Calculated properties

ScAu8Ag2, (100) film, about 14 Å thick (on the ordered crystal's own axes), with Zn for the outermost Ag by r2SCAN meta-GGA → DOS within ~0.2 eV of EF 0.285 states/eV per atom
MgCu6Al (P-6m2) by GGA-PBEsol → DOS within ~0.4 eV of EF 0.297 states/eV per atom